r2SCAN+rVV10 run on amorphous zirconium yttrium oxide (Y/(Zr+Y) = 0.4) (remark: a learned potential made the glass; this method failed its lab check; its conductivities tend to be low) finished: Allen–Feldman thermal conductivity κAF at T = 600 K = 1.13 W m-1 K-1
r2SCAN+rVV10 run on amorphous Si61H34C5 at 2.059 g/cm³ (remark: a learned potential made the glass; the alloy has partly unmixed; this method failed its lab check; its conductivities tend to be low) finished: Allen–Feldman thermal conductivity κAF at T = 600 K = 0.606 W m-1 K-1